First-principles data

r2SCAN + transition-state theory with a kT/h prefactor gives a Si dangling bond with three C back bonds near the interface of SiO2 on 4H-SiC{0001} polar faces (0.8 Å into the 4H-SiC from interface 1, the Si face, (0001), of 4H-SiC against SiO2, total charge -1, reaction: Si-H → H in one of that atom's back bonds) (remark: one path at one site in one model; the bonds that change differ from those named; the same calculation in HSE06 missed its lab check) a log10 kr (s⁻¹, ZPE-corrected, T = 125 °C) of 10.0 and a log10 kr (s⁻¹, ZPE-corrected, T = 400 °C) of 11.4.
HSE06 + transition-state theory with a kT/h prefactor predicts that a Si dangling bond, Si_3 backbonds, near the SiO2/Si0.75Ge0.25(001) interface with Si0.75Ge0.25 pseudomorphic to Si (0.8 Å into the Si0.75Ge0.25 from interface 2, total charge +1, reaction: Si-H + H on an anion → bare Si + H2) (remark: one path at one site in one model; the H2 is bound to the site; this method missed its lab check) has a log10 kr (s⁻¹, ZPE-corrected, T = 125 °C) of 9.6 and a log10 kr (s⁻¹, ZPE-corrected, T = 400 °C) of 11.2.
HSE06 + transition-state theory with a kT/h prefactor gives a Si dangling bond (backed by three Si, a centre of the Pb family) near the interface of SiO2 on Si(001), model 2 (1.2 Å into the Si from interface 2, total charge 0, reaction: Si-H + H′2 → Si-H′ + HH′) (remark: one path at one site in one model; this method missed its lab check) a log10 kr (s⁻¹, ZPE-corrected, T = 125 °C) of -18.0 and a log10 kr (s⁻¹, ZPE-corrected, T = 400 °C) of -5.2.
HISS + transition-state theory with a kT/h prefactor gives an As dangling bond backed by one As atom, one Ga atom and one In atom near the Al2O3 interface with the As-terminated (001) face of In0.5Ga0.5As (1.3 Å into the In0.5Ga0.5As from interface 1, the upper As-terminated (001) face of In0.5Ga0.5As against Al2O3, total charge +1, reaction: As-H + H in a bond of the channel → bare As + H2) (remark: one path at one site in one model; the bonds that change differ from those named; a lower spin state wasn't relaxed; not checked against measurements) a log10 kr (s⁻¹, ZPE-corrected, T = 125 °C) of 2.8 and a log10 kr (s⁻¹, ZPE-corrected, T = 400 °C) of 7.2.